DFT results

| crystal | symmetry | system | functional | remark | result |
|---|---|---|---|---|---|
| SiO2 | P3121, trigonal | α-quartz structure, uniaxial tension along [0001], all other stress components relaxed | r2SCAN meta-GGA | past the first instability in r2SCAN | distance between the Si-O neighbours that the load stretches most (at 47.5% tensile strain) 1.779 Å |
| dissociative electron attachment to gas-phase Al(SH)3 producing Al(SH)2⁻ and SH | - | - | r2SCAN-D4//ωB97X-D3(BJ) | not checked against measurements | thermochemical threshold energy at 0 K 2.03 eV |
| CHCHO(ads) → CHCO(ads) + H(ads) on the Mo(111) surface | - | - | harmonic transition-state theory on rev-vdW-DF2 | this method missed its lab check on barriers | log10 of the forward rate constant in s⁻¹ (200 °C) 9.4; log10 of the forward rate constant in s⁻¹ (300 °C) 10.0; log10 of the forward rate constant in s⁻¹ (400 °C) 10.4; log10 of the backward rate constant in s⁻¹ (300 °C, per site at unit coverages) 4.5 |
| aqueous Si(OSiH3)(OH)2-OSiH3 + NH3 reaction (Si–O cleavage, SiO2 cluster model) | - | extra explicit waters: 3, etchant: 1 M, mechanism: associative | PBE0-D3(BJ)/SMD//B3LYP-D4 | this method missed its lab check | Gibbs energy of the third intermediate relative to the separated reactants (adduct, 25 °C) 105.3 kJ/mol; Gibbs energy of the fourth transition state relative to the separated reactants (Si-O breaks, 25 °C) 115.6 kJ/mol; Gibbs energy of the product complex relative to the separated reactants (25 °C) 55.8 kJ/mol |
| surface step CH3C(O)O* + O* → CH2C(O)O* + OH* on the (10-11) face of ruthenium | - | - | harmonic transition-state theory on rev-vdW-DF2 | this method missed its lab check on barriers | log10 of the forward rate constant in s⁻¹ (200 °C, per site at unit coverages) -2.5; log10 of the forward rate constant in s⁻¹ (300 °C, per site at unit coverages) 0.0; log10 of the forward rate constant in s⁻¹ (400 °C, per site at unit coverages) 1.7; log10 of the backward rate constant in s⁻¹ (300 °C, per site at unit coverages) 4.7 |
| gaseous TiCpBr3 | - | name: tribromo(cyclopentadienyl)titanium | binary-encounter-Bethe (BEB) theory on Hartree-Fock orbitals with an ωB97M-V threshold | not checked against measurements; Hartree-Fock's electronic state may differ from DFT's | peak total electron-impact ionization cross section 24.7 Å²; electron energy at the peak of the ionization cross section 69 eV |
| the aqueous cleavage of the Si-Ge bond of SiH2F-GeH3 (a cluster model of SiGe) by HF2⁻ | - | 3 further explicit waters, etchant at 1 mol/L, associative path | DLPNO-CCSD(T)/CBS//B3LYP-D4 plus ωB97M-V/SMD solvation | this method missed its lab check; in ωB97M-V/SMD it lies below a neighboring minimum, so is no barrier from that side | Gibbs energy of the fourth transition state relative to the separated reactants (2 H transfers, 25 °C) 29.0 kJ/mol |
| CuAu-I ordered InGaAs2 | P-4m2, tetragonal | Nb-for-Ga substitution, net spin moment: 1 μB for charge +1, 2 μB for charge 0 | r2SCAN + one-dimensional multiphonon theory with HSE06 coupling | other routes probably dominate; depends on where the coupling is taken; such values missed their lab check badly, and real capture can be far faster | direct multiphonon capture cross-section at 300 K (hole capture at charge 0) 2.8e-19 cm² |
| amorphous InGaZnO4 quenched at 270 K/ps | - | Ga atom (bonded to 4 O at 1.79 to 1.90 Å), quenched, defect-free, sample ID 8 | HSE06 on r2SCAN geometries | such values missed their lab check; a learned potential made the glass; the sign means little, as η is near 1 | quadrupole coupling C_Q of ⁷¹Ga -15.3 MHz |
| gas-phase reaction HfCp2Cl2 + cyclo[NHSiH2NHSiH2] → Hf(cyclo[NSiH2NHSiH2])Cp2Cl + HCl | - | second reactant: a molecular model of a silazane ring of two Si; surface modeled: silicon nitride | ωB97X-D3(BJ) | a structure keeps a stray imaginary mode | activation entropy at 298 K and 1 bar (from separated reactants, singlet path) -182.4 J/(mol K); zero-point contribution to the activation enthalpy (from separated reactants, singlet path) -8.4 kJ/mol |
| RhSi(111) surface | Pnma, orthorhombic | outer planes as cut: Rh/Rh/Si/Rh at depths of 0.0/0.2/1.1/1.2 Å, axes: 5.6 × 3.1 × 6.4 Å | r2SCAN+rVV10//rev-vdW-DF2 | not checked against measurements | work function 4.50 eV |
| substrate-free HfO2 film 6 cation layers thick, cut parallel to the (100) plane of the antipolar Pbca crystal | - | Miller indices referred to a 10.0 × 5.2 × 5.0 Å cell, under +1.5% biaxial strain, clean surfaces | r2SCAN+rVV10 | not checked against measurements | energy of the equally strained crystal that it was cut from relative to the bulk monoclinic (P21/c) phase without strain 44.8 meV per cation |
| zinc blende SiC | - | Ca-for-Si substitution, charge state -1, 1 unpaired electron | HSE06 hybrid DFT | from a small supercell, whose images affect the defect strongly | on-site force constant of Ca (softest direction) 14.3 eV/Å²; on-site force constant of Ca (intermediate direction) 15.6 eV/Å²; on-site force constant of Ca (stiffest direction) 17.1 eV/Å² |
| Si2H6 adsorbed on the β-Si3N4(0001) surface bearing 6.0 F and 6.0 NH groups per nm² | - | molecular adsorption, coverage 0.67 nm⁻² | r2SCAN+rVV10 | some Bader basins are ill defined | net Bader charge on the adsorbate 0.04 e |
| gas-phase reaction SnH3(tBu) → SnH4 + Me2C=CH2 | - | - | PBE0-D3(BJ) | not checked against measurements | activation enthalpy at 298 K (one step) 328.6 kJ/mol; activation entropy at 298 K and 1 bar (one step) 3 J/(mol K) |
| amorphous InGaO_x (In/Ga = 2/1) | - | O atom (bonded to 2 In and 1 Ga; 2.80 Å from the defect) at interstitial H (charge -1; as H on metal; nearest metals In at 1.9 Å, In at 1.9 Å, In at 2.8 Å, In at 3.0 Å and In at 3.3 Å) | r2SCAN meta-GGA | not checked against measurements; a learned potential made the glass; usually not the lowest form at this charge; includes a lasting rearrangement of the glass; without the cell's charged background, about 0.2 eV higher per unit of positive charge; with the core hole its sign may differ | initial-state O 1s binding-energy shift (relative to its element's mean in the defect-free film) -0.34 eV; initial-state O 1s binding-energy shift (relative to the same atom without the defect) -0.09 eV |
| theta-Al2O3 | - | F–vacancy complex (F_O–V_O), in the most stable geometry along its diffusion pathway | r2SCAN meta-GGA | the pair may not be bound; a rival form or path lies close; not checked against measurements | relaxation volume (charge +3, Fermi level at the valence band top) 4.2 Å³; relaxation volume (charge +3, Fermi level at the conduction band bottom) 25.8 Å³ |
| the reaction H2* → 2 H* on Al-terminated θ-CuAl2(001) | - | - | harmonic transition-state theory on optB88-vdW//rev-vdW-DF2 | the same calculation in rev-vdW-DF2 missed its lab check on barriers | log10 of the forward rate constant in s⁻¹ (200 °C) 3.5; log10 of the forward rate constant in s⁻¹ (300 °C) 4.5; log10 of the forward rate constant in s⁻¹ (400 °C) 5.2; log10 of the backward rate constant in s⁻¹ (300 °C, per site at unit coverages) 5.5; log10 of the reaction probability per collision from the gas (300 °C) -6.7 |
| the gas-phase ion-pair formation e⁻ + PGMEA → CH3CHOC(O)CH3⁺ + CH2OMe⁻ (rearranged) + e⁻ | - | parent molecule: 1-methoxy-2-propyl acetate | B2GP-PLYP-D3(BJ)//ωB97X-D3(BJ) | not checked against measurements | thermochemical threshold energy at 0 K 8.33 eV |
| isolated neutral Kr–Bi atom pair | - | lowest-energy state found, zero impact parameter, as a function of c.m. collision energy | scalar-relativistic PBE0 | not checked against measurements; lacks spin-orbit coupling, which matters here | distance of closest approach (at 1 eV) 2.792 Å; distance of closest approach (at 3 eV) 2.317 Å; distance of closest approach (at 10 eV) 1.918 Å; distance of closest approach (at 30 eV) 1.598 Å; distance of closest approach (at 100 eV) 1.260 Å |
| aqueous cleavage of the Si-O bond of Si(OSiH3)2(OH)-OSiH3 (a cluster model of SiO2) by water (helped by NH4⁺) | - | extra explicit waters: 3, etchant: 1 M, mechanism: associative | PBE0-D3(BJ)/SMD//B3LYP-D4 | this method missed its lab check | Gibbs energy of the reactant complex relative to the separated reactants (25 °C) 21.0 kJ/mol; Gibbs energy of the first intermediate relative to the separated reactants (adduct, 25 °C) 84.9 kJ/mol; Gibbs energy of the second intermediate relative to the separated reactants (adduct, 25 °C) 80.4 kJ/mol; Gibbs energy of the product complex relative to the separated reactants (25 °C) 27.8 kJ/mol |
| gas-phase reaction Al(dmap)(CH3)2 → Al(dmap)(CH3) + CH3 | - | dmap: 1-dimethylamino-2-propoxide | a collision-limit estimate on CCSD(T)//PBE0-D3(BJ) with Lindemann falloff | not checked against measurements | log10 of an upper bound on the rate constant in s⁻¹ (300 °C, in 100 Pa of N2) -14.5 |
| gas-phase reaction Hf2Br8 → 2 HfBr4 | - | - | ωB97M(2)//PBE0-D3(BJ) | not checked against measurements | dissociation enthalpy at 298 K 32.7 kJ/mol |
| O-deficient monoclinic HfO2 (P21/c) with 1.56% of O sites vacant and uncompensated | - | epitaxially constrained to the polar phase's 0% biaxially strained (111) plane, in its own most stable orientation, Hf32O63 cell | HSE06 on r2SCAN+rVV10 geometries | not checked against measurements; the monoclinic phase is strongly distorted | theoretical band gap (counting any defect levels) 2.79 eV |